Formula  Space group  Case  Theory  Remark  Result
BaCaAs2  P-6m2  (11-20) surface, 9.5 Å film  HSE  -  computed lowest direct bandgap 0.535 eV
rhombohedral MnPt$_2$Al$_4$  R$\bar{3}$m, rhombohedral  -  MACE-MPA-0 (machine-learned potential)  -  K$_0$ 138 GPa
orthorhombic TiIn$_2$  Cmmm, orthorhombic  -  MACE-MPA-0 (machine-learned potential)  without LO-TO splitting  highest phonon wavenumber at q = 0 (without LO–TO splitting) 185 1/cm
rhombohedral Mg$_2$IrAl$_3$  R$\bar{3}$m, rhombohedral  manganese-on-iridium substitution, sublattice concentration 1/8  r²SCAN  -  energy of substitution 1.61 eV
B20 nickel monosilicide  -  (001) surface plane, t$_{film}$ = 4.5 Å  BLYP  doubtful  electronic density of states near the Fermi level (within about 0.2 eV) 0.416 states/eV per atom
tetragonal TaCu$_3$Zn$_2$  P4/mmm, tetragonal  neutral zinc on the copper site (14-fold site), 24-atom simulation cell, with respect to the elemental phases  r2SCAN+SOC  -  formation energy 0.13 eV
monoclinic SrCaAuN  P2$_1$/m, monoclinic  -  r²SCAN  -  a 3.697 Å; b 4.943 Å; unit-cell parameter c 9.669 Å
CaPb$_2$Br$_6$  -  nanosheet  r²SCAN  -  ionisation energy 7.31 eV
copper(II) orthovanadate  -  (001) surface slab, t ≈ 12 Å, outermost O atoms replaced with S  HSE  doubtful  magnetic moment 0.08 Bohr magnetons per atom
Ca2TiPd3Sb4  P-4m2  neutral Ca-on-Sb antisite (site 3 of 3), 30-atom cell  PBEsol+DMFT  -  largest long-lived d-shell local moment in the paramagnetic state 1.311 Bohr magnetons; largest instantaneous d-electron local moment 2.004 Bohr magnetons
orthorhombic V$_3$Te$_2$  Fmmm, orthorhombic  -  r2SCAN+D3(BJ)  -  a 4.622 Å; b 4.623 Å; unit-cell parameter c 17.72 Å; density 7.159 g/cm^3; mean NN distance 2.669 Å; average distance from Te to its 5 nearest neighbors 2.764 Å
monoclinic CuZn$_2$BSe$_4$  C2, monoclinic  -  M05  -  computed E$_g$ 3.06 eV
rhombohedral PtPd$_4$Se$_8$  R$\bar{3}$m, rhombohedral  -  r²SCAN  -  a 7.405 Å; unit-cell parameter c 18.13 Å
HfZrRuRh  F-43m  (110) surface, 4.6 Å film  r²SCAN  -  electronic density of states near the Fermi level (within about 0.2 eV) 0.679 states/eV per atom
orthorhombic RuCo$_2$Cu$_4$Au$_2$  Immm, orthorhombic  -  HSE  doubtful: it includes the strain energy of another functional's geometry  energy of mixing ΔE$_{mix}$ (reference states: RuCu$_4$Au$_4$ and RuCo$_4$Cu$_4$, both in space group I4/mmm) -38.92 meV atom⁻¹
MgAg2Zn  Fm-3m  Pb substituting for Mg, 1 in 8  r2SCAN+rVV10+SOC  -  electronic density of states near the Fermi level (within about 0.4 eV) 0.248 states/eV per atom
tetragonal Co$_2$ZnSi  P4/mmm, tetragonal  -  SevenNet-l3i5 (machine-learned potential)  -  ΔE$_f$ -0.39 eV per atom
CuZnBi  -  tin-on-bismuth substitution in a sheet, sublattice concentration 1/8  MS-PBEl  doubtful  electronic density of states near the Fermi level (within about 0.4 eV) 0.269 states/eV per atom
monoclinic Cd$_2$HgTe$_3$  Cm, monoclinic  -  LDA  -  computed widest gap in the density of states around E$_F$ 0.205 eV; computed E$_{gap}$ (HOMO-LUMO) 0.205 eV
trigonal HfCo$_3$Al$_2$  P$\bar{3}$m1, trigonal  -  r²SCAN  -  electronic density of states near the Fermi level (within about 0.4 eV) 0.374 states/eV per atom; spin polarisation near the Fermi level 51.84 %; highest spin moment of any atom 0.968 Bohr magnetons
trigonal GaAlAs$_2$  P$\bar{3}$m1, trigonal  zinc-on-gallium substitution, sublattice concentration 1/9  r2SCAN+SOC  doubtful  electronic density of states near the Fermi level (within about 0.4 eV) 0.339 states/eV per atom
Nb4CrN5  I4/m  (100) surface, 10.3 Å film  HSE  doubtful: it includes the strain energy of another functional's geometry  surface energy σ 1.42 J/m²
monoclinic GaAl$_5$P$_4$As$_2$  Cm, monoclinic  neutral missing arsenic atom (next to 2 Al and 2 Ga), 36-site supercell  r²SCAN  -  mean outward displacement of first-shell atoms from the defect site -0.215 Å; maximum host-atom displacement Δr$_{max}$ 0.294 Å
cubic ScPd$_2$Pb  Fm$\bar{3}$m, cubic  neutral lead on the scandium site, 32-site supercell  r²SCAN  -  electronic density of states near the Fermi level (within about 0.4 eV) 0.453 states/eV per atom